Relaxed structures from a DFT study of the ligand transfer F* + GeCl4 → Cl* + GeFCl3, which hands Cl to the added Al atom (originally bonded to 5 F) on α-AlF3(01-12) with one added AlF3 unit

They can include metastable forms and reference structures, such as a clean host or a free molecule. Learned potentials proposed many of the starting structures, and made any amorphous part.

A slab (Al49Cl4F147Ge), relaxed in r2SCAN+rVV10 with the first 56 atoms held:
201
Lattice="13.872 0 0 0.5614 13.8607 0 0 0 27.5" pbc="T T F"
F 6.68 0.451 6
F 13.616 0.451 6.001
F 3.353 3.916 6
F 10.285 3.914 6.001
F 6.958 7.379 6.001
F 13.898 7.383 6
F 3.633 10.847 6
F 10.57 10.849 6
F 1.965 0.369 7.363
F 8.901 0.369 7.363
F 3.991 1.794 7.396
F 10.927 1.794 7.397
F 5.574 3.834 7.363
F 12.509 3.834 7.362
F 0.663 5.26 7.395
F 7.6 5.259 7.396
F 2.246 7.3 7.363
F 9.181 7.299 7.362
F 4.272 8.725 7.396
F 11.207 8.725 7.395
F 5.854 10.765 7.363
F 12.791 10.765 7.363
F 0.944 12.19 7.396
F 7.88 12.19 7.396
Al 0.153 0.141 7.579
Al 7.089 0.141 7.579
Al 3.762 3.606 7.579
Al 10.697 3.606 7.58
Al 0.434 7.072 7.579
Al 7.37 7.071 7.579
Al 4.042 10.536 7.579
Al 10.978 10.537 7.579
Al 3.605 0.18 7.966
Al 10.541 0.18 7.967
Al 0.277 3.646 7.966
Al 7.214 3.645 7.967
Al 3.886 7.111 7.966
Al 10.822 7.111 7.965
Al 0.559 10.576 7.966
Al 7.494 10.576 7.966
F 6.93 1.913 8.076
F 13.866 1.913 8.076
F 2.002 3.298 8.083
F 8.938 3.297 8.086
F 3.603 5.378 8.076
F 10.539 5.378 8.075
F 5.611 6.763 8.085
F 12.546 6.763 8.082
F 7.211 8.843 8.075
F 14.147 8.843 8.077
F 2.283 10.227 8.084
F 9.219 10.228 8.083
F 3.883 12.308 8.076
F 10.819 12.308 8.077
F 5.891 13.693 8.084
F 12.827 13.693 8.084
F 11.037 3.354 9.427
F 0.812 6.844 9.405
F 7.743 6.802 9.426
F 4.401 10.263 9.446
F 11.352 10.274 9.425
F 8.044 13.735 9.423
F 4.091 3.343 9.454
F 1.081 13.783 9.46
F 3.292 0.609 9.605
F 10.249 0.606 9.623
F 13.883 4.018 9.61
F 6.953 4.065 9.625
F 3.559 7.527 9.611
F 10.498 7.538 9.612
F 7.18 10.995 9.616
F 14.131 10.958 9.625
F 5.476 0.587 10.842
F 12.405 0.618 10.936
F 7.653 2.01 10.907
F 4.264 5.458 10.871
F 11.2 5.494 10.896
F 5.722 7.51 10.868
F 12.654 7.591 10.889
F 7.875 8.938 10.891
F 2.409 10.971 10.942
F 9.338 11 10.88
F 4.561 12.377 10.872
F 11.5 12.418 10.887
F 9.075 4.092 10.985
F 0.946 8.935 10.962
Al 7.222 0.273 11.141
F 0.686 2.025 11.087
F 2.123 4.054 11.078
Al 0.533 7.214 11.128
Al 7.47 7.198 11.142
Al 11.09 10.682 11.142
Al 0.282 0.256 11.22
Al 3.906 3.718 11.207
Al 10.813 3.744 11.157
Al 4.159 10.647 11.194
Al 3.759 0.25 11.306
Al 0.371 3.777 11.347
Al 4.005 7.181 11.335
Al 10.941 7.229 11.345
Al 10.689 0.287 11.367
Al 7.359 3.735 11.384
F 13.939 5.542 11.432
Al 0.686 10.667 11.377
Al 7.627 10.67 11.352
F 12.508 3.372 11.511
F 3.514 2.002 11.636
F 10.403 2.049 11.633
F 5.637 3.35 11.556
F 7.082 5.5 11.628
F 2.246 6.853 11.593
F 9.188 6.888 11.613
F 3.767 8.938 11.624
F 10.674 8.989 11.615
F 5.885 10.33 11.62
F 12.798 10.338 11.619
F 7.383 12.435 11.619
F 14.296 12.405 11.581
F 2.582 13.771 11.591
F 9.495 13.802 11.621
F 6.894 0.743 12.885
F 3.845 4.18 12.939
F 10.691 4.208 12.942
F 14.102 7.487 12.928
F 7.139 7.655 12.884
F 10.783 11.159 12.88
F 13.881 0.507 12.969
F 4.39 6.89 13.048
F 3.895 11.066 12.958
F 4.797 13.76 12.988
F 11.071 0.01 13.088
F 7.693 3.49 13.131
F 0.38 3.929 13.109
F 11.323 6.968 13.064
F 1.039 10.414 13.108
F 8.017 10.387 13.076
F 2.197 0.659 14.235
F 4.334 2.039 14.305
F 9.063 0.636 14.414
F 11.24 2.17 14.393
F 2.334 7.494 14.385
F 9.282 7.604 14.366
F 4.502 8.993 14.382
F 11.466 9.099 14.407
F 6.006 11.003 14.444
F 12.927 11.058 14.449
F 8.146 12.536 14.387
Al 7.324 0.408 14.528
F 2.222 3.419 14.48
F 7.856 5.608 14.499
Al 7.544 7.342 14.534
Al 11.186 10.84 14.53
Al 10.921 3.885 14.63
Al 0.603 7.322 14.608
F 1.281 12.515 14.566
Al 3.916 0.333 14.716
Al 0.444 0.399 14.721
F 13.92 2.134 14.68
Al 3.979 3.775 14.695
F 5.728 4.059 14.654
Al 4.262 10.73 14.673
Al 4.114 7.257 14.85
Al 10.848 0.415 14.915
Al 0.532 3.804 14.898
Al 11.022 7.368 14.884
Al 7.767 10.787 14.904
Al 7.489 3.846 15.006
F 0.871 5.589 15.022
Al 0.811 10.796 14.95
F 5.674 0.065 15.12
F 9.296 3.521 15.12
F 12.623 4.133 15.139
F 3.743 5.495 15.092
F 10.689 5.573 15.091
F 5.915 6.991 15.1
F 12.812 7.033 15.106
F 0.479 8.972 15.141
F 2.583 10.424 15.109
F 9.563 10.483 15.09
F 4.103 12.478 15.089
F 12.614 0.078 15.156
F 7.193 2.027 15.19
F 7.429 8.983 15.163
F 11.048 12.476 15.156
F 1.074 0.819 16.401
F 3.507 0.837 16.38
F 3.592 3.258 16.408
F 10.521 0.89 16.479
F 3.807 7.666 16.451
F 10.72 7.769 16.472
F 7.547 11.257 16.488
F 1.045 3.372 16.575
F 7.344 4.242 16.615
F 0.487 11.129 16.55
Al 2.301 2.067 16.975
Cl 4.816 10.449 17.13
Cl 1.714 8.795 18.186
F 2.341 2.029 18.602
Ge 3.711 9.269 18.638
Cl 4.927 7.661 19.222
Cl 3.658 10.67 20.222

A slab (Al49Cl4F147Ge), relaxed in r2SCAN+rVV10 with the first 56 atoms held:
201
Lattice="13.872 0 0 0.5614 13.8607 0 0 0 27.5" pbc="T T F"
F 6.68 0.451 6
F 13.616 0.451 6.001
F 3.353 3.916 6
F 10.285 3.914 6.001
F 6.958 7.379 6.001
F 13.898 7.383 6
F 3.633 10.847 6
F 10.57 10.849 6
F 1.965 0.369 7.363
F 8.901 0.369 7.363
F 3.991 1.794 7.396
F 10.927 1.794 7.397
F 5.574 3.834 7.363
F 12.509 3.834 7.362
F 0.663 5.26 7.395
F 7.6 5.259 7.396
F 2.246 7.3 7.363
F 9.181 7.299 7.362
F 4.272 8.725 7.396
F 11.207 8.725 7.395
F 5.854 10.765 7.363
F 12.791 10.765 7.363
F 0.944 12.19 7.396
F 7.88 12.19 7.396
Al 0.153 0.141 7.579
Al 7.089 0.141 7.579
Al 3.762 3.606 7.579
Al 10.697 3.606 7.58
Al 0.434 7.072 7.579
Al 7.37 7.071 7.579
Al 4.042 10.536 7.579
Al 10.978 10.537 7.579
Al 3.605 0.18 7.966
Al 10.541 0.18 7.967
Al 0.277 3.646 7.966
Al 7.214 3.645 7.967
Al 3.886 7.111 7.966
Al 10.822 7.111 7.965
Al 0.559 10.576 7.966
Al 7.494 10.576 7.966
F 6.93 1.913 8.076
F 13.866 1.913 8.076
F 2.002 3.298 8.083
F 8.938 3.297 8.086
F 3.603 5.378 8.076
F 10.539 5.378 8.075
F 5.611 6.763 8.085
F 12.546 6.763 8.082
F 7.211 8.843 8.075
F 14.147 8.843 8.077
F 2.283 10.227 8.084
F 9.219 10.228 8.083
F 3.883 12.308 8.076
F 10.819 12.308 8.077
F 5.891 13.693 8.084
F 12.827 13.693 8.084
F 11.038 3.353 9.425
F 0.812 6.845 9.406
F 7.743 6.8 9.422
F 4.417 10.25 9.417
F 11.351 10.273 9.43
F 4.091 3.346 9.455
F 8.029 13.749 9.454
F 1.085 13.781 9.456
F 3.309 0.622 9.605
F 10.254 0.603 9.623
F 13.88 4.02 9.609
F 6.949 4.052 9.626
F 3.558 7.529 9.612
F 10.497 7.541 9.611
F 7.181 10.995 9.618
F 14.117 10.953 9.624
F 4.567 12.384 10.831
F 5.486 0.595 10.902
F 12.412 0.616 10.933
F 4.26 5.465 10.876
F 11.197 5.494 10.891
F 5.719 7.515 10.862
F 12.653 7.591 10.885
F 7.869 8.938 10.886
F 2.404 10.967 10.888
F 9.341 10.997 10.89
F 11.512 12.412 10.888
F 7.649 2.003 10.954
F 9.071 4.088 10.974
F 0.947 8.936 10.965
F 0.685 2.024 11.085
F 2.118 4.056 11.07
Al 0.53 7.215 11.128
Al 7.467 7.197 11.136
Al 4.157 10.654 11.132
Al 11.094 10.681 11.148
Al 0.287 0.255 11.216
Al 7.232 0.267 11.207
Al 3.901 3.722 11.208
Al 10.808 3.743 11.153
Al 3.765 0.255 11.307
Al 0.367 3.777 11.344
Al 4.004 7.188 11.341
Al 10.939 7.229 11.343
Al 10.696 0.284 11.365
Al 7.355 3.733 11.382
F 13.939 5.543 11.435
Al 0.689 10.665 11.378
Al 7.627 10.668 11.354
F 12.505 3.374 11.509
F 3.507 2.006 11.641
F 10.406 2.046 11.631
F 5.629 3.36 11.563
F 7.079 5.5 11.616
F 2.245 6.861 11.595
F 9.185 6.89 11.609
F 3.767 8.956 11.611
F 10.677 8.988 11.618
F 5.871 10.34 11.615
F 12.803 10.337 11.634
F 7.381 12.422 11.636
F 14.306 12.401 11.58
F 2.587 13.766 11.579
F 9.513 13.785 11.626
F 3.822 4.191 12.936
F 10.682 4.215 12.934
F 14.093 7.494 12.926
F 7.132 7.651 12.871
F 3.84 11.123 12.873
F 10.791 11.159 12.892
F 0.025 0.498 12.967
F 6.958 0.679 12.98
F 4.774 13.737 12.992
F 11.09 0.002 13.082
F 7.699 3.503 13.121
F 0.375 3.925 13.107
F 4.392 6.922 13.056
F 11.321 6.967 13.062
F 1.066 10.42 13.115
F 8.011 10.371 13.077
F 2.198 0.641 14.239
F 4.319 2.045 14.3
F 9.099 0.642 14.429
F 11.248 2.176 14.363
F 2.334 7.489 14.353
F 9.277 7.595 14.369
F 4.509 9.034 14.396
F 11.453 9.099 14.405
F 5.98 11.003 14.416
F 8.142 12.493 14.438
F 2.213 3.415 14.481
F 7.856 5.606 14.465
Al 7.535 7.33 14.519
Al 4.243 10.771 14.517
Al 11.187 10.841 14.545
F 12.938 11.037 14.489
Al 10.918 3.885 14.619
F 5.715 4.078 14.626
Al 0.608 7.319 14.602
F 1.294 12.503 14.584
Al 3.918 0.335 14.717
Al 0.45 0.391 14.72
Al 7.363 0.381 14.695
F 13.92 2.127 14.677
Al 3.97 3.783 14.688
Al 10.867 0.421 14.9
Al 0.525 3.801 14.895
Al 4.102 7.271 14.88
Al 11.02 7.368 14.883
Al 7.751 10.757 14.905
Al 7.478 3.859 14.969
F 0.866 5.586 15.016
Al 0.834 10.784 14.979
F 5.642 0.064 15.115
F 12.628 0.058 15.136
F 9.294 3.525 15.116
F 12.619 4.129 15.139
F 3.732 5.5 15.095
F 10.692 5.572 15.089
F 5.907 6.987 15.097
F 12.815 7.045 15.102
F 7.415 8.964 15.132
F 2.642 10.447 15.142
F 9.558 10.489 15.119
F 4.121 12.45 15.115
F 7.174 2.072 15.169
F 0.519 8.966 15.155
F 11.059 12.48 15.169
F 1.067 0.821 16.404
F 3.493 0.837 16.378
F 3.582 3.264 16.403
F 10.63 0.927 16.475
F 3.77 7.712 16.452
F 10.723 7.77 16.471
F 7.421 11.105 16.501
F 1.034 3.371 16.575
F 7.327 4.272 16.578
F 0.539 11.096 16.585
Al 2.293 2.071 16.968
Cl 8.413 13.712 17.127
Cl 5.77 2.235 18.497
F 2.364 2.046 18.597
Cl 9.237 2.803 18.564
Ge 7.688 1.401 18.669
Cl 7.851 0.284 20.445

A slab (Al49Cl4F147Ge), relaxed in r2SCAN+rVV10 with the first 56 atoms held:
201
Lattice="13.872 0 0 0.5614 13.8607 0 0 0 27.5" pbc="T T F"
F 6.68 0.451 6
F 13.616 0.451 6.001
F 3.353 3.916 6
F 10.285 3.914 6.001
F 6.958 7.379 6.001
F 13.898 7.383 6
F 3.633 10.847 6
F 10.57 10.849 6
F 1.965 0.369 7.363
F 8.901 0.369 7.363
F 3.991 1.794 7.396
F 10.927 1.794 7.397
F 5.574 3.834 7.363
F 12.509 3.834 7.362
F 0.663 5.26 7.395
F 7.6 5.259 7.396
F 2.246 7.3 7.363
F 9.181 7.299 7.362
F 4.272 8.725 7.396
F 11.207 8.725 7.395
F 5.854 10.765 7.363
F 12.791 10.765 7.363
F 0.944 12.19 7.396
F 7.88 12.19 7.396
Al 0.153 0.141 7.579
Al 7.089 0.141 7.579
Al 3.762 3.606 7.579
Al 10.697 3.606 7.58
Al 0.434 7.072 7.579
Al 7.37 7.071 7.579
Al 4.042 10.536 7.579
Al 10.978 10.537 7.579
Al 3.605 0.18 7.966
Al 10.541 0.18 7.967
Al 0.277 3.646 7.966
Al 7.214 3.645 7.967
Al 3.886 7.111 7.966
Al 10.822 7.111 7.965
Al 0.559 10.576 7.966
Al 7.494 10.576 7.966
F 6.93 1.913 8.076
F 13.866 1.913 8.076
F 2.002 3.298 8.083
F 8.938 3.297 8.086
F 3.603 5.378 8.076
F 10.539 5.378 8.075
F 5.611 6.763 8.085
F 12.546 6.763 8.082
F 7.211 8.843 8.075
F 14.147 8.843 8.077
F 2.283 10.227 8.084
F 9.219 10.228 8.083
F 3.883 12.308 8.076
F 10.819 12.308 8.077
F 5.891 13.693 8.084
F 12.827 13.693 8.084
F 11.031 3.353 9.423
F 7.744 6.805 9.426
F 0.8 6.851 9.433
F 4.42 10.25 9.417
F 11.349 10.277 9.431
F 8.042 13.735 9.424
F 4.099 3.344 9.453
F 1.081 13.773 9.453
F 3.294 0.621 9.603
F 10.25 0.602 9.625
F 13.877 4.041 9.602
F 6.951 4.063 9.625
F 3.564 7.53 9.612
F 10.512 7.538 9.616
F 14.116 10.944 9.624
F 7.181 10.995 9.618
F 5.477 0.591 10.848
F 4.566 12.385 10.83
F 12.406 0.615 10.942
F 7.65 2.009 10.911
F 4.274 5.463 10.877
F 11.2 5.493 10.898
F 5.725 7.518 10.869
F 12.662 7.581 10.93
F 7.869 8.943 10.899
F 2.406 10.968 10.878
F 9.337 11.001 10.892
F 11.499 12.415 10.896
F 0.688 2.011 11.035
F 2.128 4.046 11.049
F 9.073 4.091 10.984
F 0.947 8.931 10.997
Al 7.224 0.274 11.144
Al 7.472 7.199 11.143
Al 4.155 10.654 11.13
Al 0.285 0.253 11.214
Al 3.905 3.722 11.206
Al 10.812 3.743 11.154
Al 0.538 7.204 11.182
Al 11.093 10.68 11.151
Al 3.761 0.255 11.302
Al 0.374 3.76 11.323
Al 4.01 7.187 11.338
Al 10.69 0.286 11.37
Al 7.357 3.736 11.384
Al 10.945 7.227 11.354
Al 0.689 10.666 11.375
Al 7.625 10.674 11.357
F 12.506 3.363 11.487
F 13.956 5.522 11.477
F 3.515 2.003 11.642
F 10.4 2.046 11.632
F 5.634 3.354 11.562
F 7.081 5.501 11.627
F 2.264 6.85 11.602
F 9.188 6.89 11.611
F 3.772 8.956 11.613
F 10.676 8.989 11.618
F 5.871 10.348 11.617
F 12.802 10.343 11.636
F 7.38 12.438 11.621
F 14.301 12.406 11.569
F 2.587 13.765 11.585
F 9.494 13.801 11.622
F 6.894 0.734 12.892
F 3.829 4.188 12.939
F 10.693 4.202 12.937
F 7.144 7.654 12.885
F 3.844 11.128 12.874
F 10.781 11.153 12.893
F 0.03 0.507 12.971
F 14.146 7.465 12.983
F 4.791 13.743 12.991
F 11.069 0.009 13.092
F 7.691 3.485 13.129
F 0.406 3.789 13.069
F 4.403 6.923 13.056
F 11.308 6.97 13.075
F 8 10.401 13.086
F 1.085 10.473 13.103
F 2.202 0.638 14.243
F 4.347 2.037 14.299
F 9.06 0.634 14.416
F 11.237 2.165 14.396
F 2.363 7.521 14.402
F 9.281 7.603 14.389
F 4.519 9.04 14.402
F 11.461 9.105 14.435
F 5.979 11.011 14.434
F 8.136 12.534 14.434
Al 7.324 0.411 14.537
F 2.235 3.358 14.484
F 7.853 5.605 14.488
Al 7.547 7.338 14.535
Al 4.24 10.776 14.518
Al 11.186 10.843 14.546
F 12.929 11.083 14.466
Al 10.922 3.884 14.625
F 5.727 4.063 14.645
F 1.294 12.514 14.605
Al 3.921 0.339 14.722
Al 0.444 0.393 14.735
F 13.895 2.111 14.716
Al 3.979 3.778 14.692
Al 0.638 7.313 14.711
F 0.888 5.528 14.83
Al 10.847 0.413 14.919
Al 0.537 3.777 14.861
Al 4.116 7.27 14.862
Al 11.032 7.361 14.899
Al 7.752 10.781 14.925
Al 7.489 3.848 15.002
F 0.467 9.02 15.044
Al 0.821 10.795 14.961
F 5.672 0.068 15.125
F 9.293 3.519 15.112
F 12.631 4.133 15.1
F 3.742 5.501 15.095
F 10.685 5.565 15.097
F 5.914 6.995 15.102
F 12.81 7.017 15.098
F 2.642 10.452 15.144
F 9.55 10.496 15.113
F 4.13 12.458 15.118
F 12.611 0.059 15.156
F 7.19 2.029 15.197
F 7.417 8.982 15.151
F 11.037 12.48 15.165
F 1.084 0.825 16.412
F 3.51 0.85 16.38
F 3.608 3.272 16.409
F 10.521 0.891 16.482
F 3.822 7.715 16.455
F 10.729 7.753 16.489
F 7.442 11.202 16.505
F 1.05 3.394 16.557
F 7.339 4.25 16.609
F 0.532 11.067 16.578
Al 2.303 2.092 16.969
Cl 0.812 7.091 17.309
F 2.349 2.068 18.597
Cl 3.064 9.475 18.692
Cl 3.779 5.941 18.824
Ge 2.371 7.498 18.814
Cl 1.226 7.335 20.584

A slab (Al49ClF146), relaxed in r2SCAN+rVV10 with the first 56 atoms held:
196
Lattice="13.872 0 0 0.5614 13.8607 0 0 0 27.5" pbc="T T F"
F 6.68 0.451 6
F 13.616 0.451 6.001
F 3.353 3.916 6
F 10.285 3.914 6.001
F 6.958 7.379 6.001
F 13.898 7.383 6
F 3.633 10.847 6
F 10.57 10.849 6
F 1.965 0.369 7.363
F 8.901 0.369 7.363
F 3.991 1.794 7.396
F 10.927 1.794 7.397
F 5.574 3.834 7.363
F 12.509 3.834 7.362
F 0.663 5.26 7.395
F 7.6 5.259 7.396
F 2.246 7.3 7.363
F 9.181 7.299 7.362
F 4.272 8.725 7.396
F 11.207 8.725 7.395
F 5.854 10.765 7.363
F 12.791 10.765 7.363
F 0.944 12.19 7.396
F 7.88 12.19 7.396
Al 0.153 0.141 7.579
Al 7.089 0.141 7.579
Al 3.762 3.606 7.579
Al 10.697 3.606 7.58
Al 0.434 7.072 7.579
Al 7.37 7.071 7.579
Al 4.042 10.536 7.579
Al 10.978 10.537 7.579
Al 3.605 0.18 7.966
Al 10.541 0.18 7.967
Al 0.277 3.646 7.966
Al 7.214 3.645 7.967
Al 3.886 7.111 7.966
Al 10.822 7.111 7.965
Al 0.559 10.576 7.966
Al 7.494 10.576 7.966
F 6.93 1.913 8.076
F 13.866 1.913 8.076
F 2.002 3.298 8.083
F 8.938 3.297 8.086
F 3.603 5.378 8.076
F 10.539 5.378 8.075
F 5.611 6.763 8.085
F 12.546 6.763 8.082
F 7.211 8.843 8.075
F 14.147 8.843 8.077
F 2.283 10.227 8.084
F 9.219 10.228 8.083
F 3.883 12.308 8.076
F 10.819 12.308 8.077
F 5.891 13.693 8.084
F 12.827 13.693 8.084
F 11.08 3.34 9.421
F 0.81 6.808 9.425
F 7.749 6.807 9.422
F 4.418 10.263 9.421
F 11.357 10.272 9.424
F 1.092 13.733 9.422
F 8.031 13.731 9.422
F 4.121 3.354 9.457
F 3.28 0.612 9.605
F 10.233 0.602 9.617
F 6.905 4.069 9.614
F 13.854 4.072 9.617
F 3.575 7.521 9.62
F 10.511 7.536 9.614
F 7.18 10.999 9.615
F 14.118 11.002 9.616
F 5.458 0.586 10.874
F 12.397 0.6 10.891
F 0.671 2.014 10.879
F 7.615 2.008 10.877
F 2.137 4.06 10.939
F 9.073 4.067 10.863
F 4.276 5.474 10.934
F 11.214 5.484 10.883
F 5.737 7.528 10.875
F 12.673 7.534 10.88
F 0.946 8.949 10.882
F 7.883 8.948 10.882
F 2.409 10.995 10.883
F 9.346 10.995 10.878
F 4.553 12.403 10.85
F 11.496 12.413 10.885
Al 0.275 0.277 11.137
Al 7.214 0.275 11.139
Al 10.818 3.744 11.139
Al 0.552 7.208 11.144
Al 7.487 7.205 11.14
Al 4.16 10.667 11.137
Al 11.097 10.674 11.141
Al 3.89 3.734 11.215
Al 3.74 0.269 11.313
Al 7.361 3.743 11.347
Al 10.681 0.282 11.355
Al 0.416 3.747 11.356
Al 4.024 7.206 11.359
Al 10.96 7.212 11.352
Al 0.694 10.676 11.351
Al 7.633 10.675 11.35
F 3.499 2.012 11.626
F 10.428 2.044 11.614
F 5.62 3.395 11.608
F 12.532 3.418 11.599
F 7.106 5.507 11.61
F 14.031 5.512 11.615
F 2.267 6.893 11.616
F 9.207 6.889 11.61
F 3.771 8.977 11.612
F 10.709 8.977 11.614
F 5.877 10.355 11.613
F 12.814 10.354 11.614
F 7.382 12.437 11.612
F 14.318 12.44 11.616
F 2.553 13.805 11.603
F 9.491 13.811 11.615
F 6.903 0.724 12.879
F 13.874 0.744 12.882
F 10.519 4.205 12.878
F 7.183 7.679 12.872
F 14.116 7.678 12.881
F 10.788 11.14 12.878
F 3.858 11.151 12.88
F 7.797 3.47 13.047
F 3.63 4.135 12.964
F 4.67 13.779 13.032
F 11.072 0.012 13.074
F 0.762 3.467 13.073
F 11.349 6.943 13.071
F 4.42 6.969 13.072
F 1.086 10.401 13.071
F 8.021 10.416 13.073
F 4.253 2.05 14.312
F 5.768 4.098 14.317
F 9.063 0.643 14.426
F 11.201 2.143 14.421
F 12.655 4.101 14.447
F 0.93 5.615 14.42
F 7.897 5.62 14.386
F 2.395 7.585 14.422
F 9.336 7.583 14.419
F 4.556 9.081 14.416
F 11.482 9.08 14.407
F 12.942 11.033 14.425
F 6.004 11.055 14.41
F 1.225 12.54 14.382
F 8.164 12.548 14.434
Al 0.361 0.407 14.534
Al 7.326 0.425 14.535
Al 10.913 3.884 14.533
Al 7.593 7.35 14.521
Al 0.657 7.351 14.53
Al 4.27 10.806 14.526
Al 11.196 10.813 14.528
F 2.132 0.604 14.557
Al 4.044 3.835 14.699
Al 3.914 0.359 14.789
Al 10.819 0.399 14.919
Al 0.558 3.863 14.909
Al 7.486 3.88 14.881
Al 4.164 7.318 14.912
Al 11.098 7.334 14.914
Al 0.834 10.795 14.907
Al 7.772 10.796 14.916
F 2.321 3.512 15.039
F 5.673 0.071 15.066
F 12.615 0.069 15.096
F 0.233 2.045 15.133
F 7.174 2.076 15.082
F 9.288 3.562 15.105
F 10.785 5.537 15.128
F 3.842 5.554 15.096
F 5.973 7.021 15.096
F 12.899 7.035 15.1
F 0.529 9.003 15.139
F 7.457 9.001 15.12
F 2.643 10.508 15.099
F 9.569 10.49 15.105
F 11.067 12.459 15.128
F 4.15 12.472 15.172
F 4.442 3.39 16.421
F 10.549 0.805 16.505
F 3.732 0.868 16.5
F 0.287 4.259 16.5
F 7.177 4.309 16.459
F 3.89 7.763 16.491
F 10.81 7.762 16.493
F 7.453 11.209 16.494
F 0.566 11.255 16.482
F 6.116 1.468 17.517
Al 4.583 2.052 17.545
Cl 3.492 2.382 19.259

A slab (Al49Cl4F147Ge), relaxed in r2SCAN+rVV10 with the first 56 atoms held:
201
Lattice="13.872 0 0 0.5614 13.8607 0 0 0 27.5" pbc="T T F"
F 6.68 0.451 6
F 13.616 0.451 6.001
F 3.353 3.916 6
F 10.285 3.914 6.001
F 6.958 7.379 6.001
F 13.898 7.383 6
F 3.633 10.847 6
F 10.57 10.849 6
F 1.965 0.369 7.363
F 8.901 0.369 7.363
F 3.991 1.794 7.396
F 10.927 1.794 7.397
F 5.574 3.834 7.363
F 12.509 3.834 7.362
F 0.663 5.26 7.395
F 7.6 5.259 7.396
F 2.246 7.3 7.363
F 9.181 7.299 7.362
F 4.272 8.725 7.396
F 11.207 8.725 7.395
F 5.854 10.765 7.363
F 12.791 10.765 7.363
F 0.944 12.19 7.396
F 7.88 12.19 7.396
Al 0.153 0.141 7.579
Al 7.089 0.141 7.579
Al 3.762 3.606 7.579
Al 10.697 3.606 7.58
Al 0.434 7.072 7.579
Al 7.37 7.071 7.579
Al 4.042 10.536 7.579
Al 10.978 10.537 7.579
Al 3.605 0.18 7.966
Al 10.541 0.18 7.967
Al 0.277 3.646 7.966
Al 7.214 3.645 7.967
Al 3.886 7.111 7.966
Al 10.822 7.111 7.965
Al 0.559 10.576 7.966
Al 7.494 10.576 7.966
F 6.93 1.913 8.076
F 13.866 1.913 8.076
F 2.002 3.298 8.083
F 8.938 3.297 8.086
F 3.603 5.378 8.076
F 10.539 5.378 8.075
F 5.611 6.763 8.085
F 12.546 6.763 8.082
F 7.211 8.843 8.075
F 14.147 8.843 8.077
F 2.283 10.227 8.084
F 9.219 10.228 8.083
F 3.883 12.308 8.076
F 10.819 12.308 8.077
F 5.891 13.693 8.084
F 12.827 13.693 8.084
F 11.03 3.352 9.422
F 7.745 6.806 9.427
F 0.795 6.853 9.442
F 4.421 10.25 9.416
F 11.349 10.277 9.431
F 8.042 13.736 9.424
F 1.081 13.768 9.449
F 4.103 3.343 9.451
F 3.292 0.621 9.602
F 10.249 0.603 9.624
F 6.95 4.064 9.626
F 13.87 4.051 9.597
F 3.569 7.529 9.614
F 10.518 7.537 9.618
F 14.113 10.944 9.623
F 7.179 10.996 9.617
F 5.476 0.591 10.847
F 4.565 12.385 10.831
F 12.404 0.615 10.94
F 7.649 2.011 10.911
F 4.279 5.462 10.878
F 11.2 5.492 10.901
F 5.729 7.521 10.871
F 12.664 7.577 10.945
F 7.87 8.945 10.9
F 2.406 10.968 10.872
F 9.336 11.001 10.888
F 11.497 12.416 10.896
F 0.687 2.008 11.01
F 2.13 4.044 11.033
F 9.073 4.091 10.982
F 0.946 8.93 11.006
Al 7.223 0.275 11.142
Al 7.474 7.2 11.144
Al 4.154 10.653 11.128
Al 11.091 10.68 11.15
Al 0.284 0.254 11.208
Al 3.905 3.723 11.202
Al 10.812 3.743 11.153
Al 0.541 7.201 11.202
Al 3.76 0.255 11.3
Al 0.376 3.756 11.311
Al 4.015 7.187 11.343
Al 10.689 0.287 11.369
Al 7.357 3.738 11.383
Al 10.947 7.226 11.36
Al 0.688 10.667 11.37
Al 7.624 10.675 11.355
F 12.506 3.363 11.483
F 13.963 5.514 11.491
F 3.516 2.003 11.641
F 10.399 2.047 11.633
F 5.634 3.355 11.565
F 7.082 5.503 11.627
F 2.271 6.847 11.604
F 9.189 6.89 11.612
F 3.774 8.957 11.615
F 10.676 8.989 11.62
F 12.8 10.347 11.636
F 5.87 10.35 11.617
F 7.379 12.44 11.62
F 14.3 12.409 11.566
F 2.587 13.766 11.584
F 9.493 13.803 11.624
F 6.894 0.736 12.891
F 3.82 4.187 12.935
F 10.691 4.204 12.937
F 7.152 7.655 12.889
F 3.841 11.126 12.874
F 10.771 11.154 12.89
F 0.031 0.519 12.965
F 14.151 7.458 12.999
F 4.791 13.743 12.988
F 11.067 0.008 13.093
F 7.692 3.487 13.129
F 0.421 3.739 13.052
F 4.424 6.928 13.058
F 11.301 6.971 13.085
F 7.998 10.404 13.085
F 1.093 10.489 13.094
F 2.203 0.641 14.24
F 4.355 2.039 14.297
F 9.06 0.636 14.424
F 11.234 2.164 14.399
F 2.382 7.539 14.355
F 9.284 7.601 14.419
F 4.522 9.047 14.434
F 11.461 9.109 14.446
F 5.976 11.02 14.432
F 12.923 11.1 14.44
F 8.136 12.537 14.43
Al 7.323 0.414 14.535
F 2.239 3.335 14.485
F 7.848 5.607 14.492
Al 7.545 7.341 14.541
Al 4.236 10.781 14.518
Al 11.182 10.845 14.54
Al 10.922 3.885 14.623
F 5.725 4.068 14.644
F 1.297 12.52 14.598
Al 3.921 0.343 14.717
Al 0.443 0.395 14.727
F 13.885 2.107 14.73
Al 3.977 3.778 14.685
Al 0.659 7.312 14.746
Al 0.54 3.771 14.84
F 0.892 5.507 14.776
Al 10.848 0.412 14.92
Al 4.108 7.273 14.87
Al 11.046 7.36 14.912
Al 0.811 10.802 14.938
Al 7.75 10.785 14.92
Al 7.487 3.85 15
F 0.454 9.041 15.013
F 5.671 0.069 15.126
F 9.292 3.519 15.112
F 12.634 4.134 15.081
F 3.732 5.499 15.089
F 10.687 5.562 15.111
F 5.912 7.002 15.112
F 12.816 7.018 15.112
F 7.412 8.989 15.149
F 2.636 10.463 15.148
F 9.547 10.499 15.111
F 4.127 12.464 15.118
F 12.612 0.054 15.152
F 7.187 2.032 15.192
F 11.033 12.479 15.169
F 1.089 0.827 16.411
F 3.51 0.856 16.376
F 3.609 3.275 16.411
F 10.529 0.886 16.487
F 1.051 3.401 16.549
F 3.801 7.679 16.476
F 10.749 7.752 16.506
F 7.443 11.21 16.501
F 7.339 4.244 16.61
F 1.093 7.184 16.572
F 0.507 11.077 16.557
Al 2.302 2.095 16.979
Ge 1.544 7.383 18.313
Cl 2.286 9.301 18.589
Cl 2.777 5.755 18.717
Cl 2.359 2.057 19.053
Cl 13.513 7.158 19.158
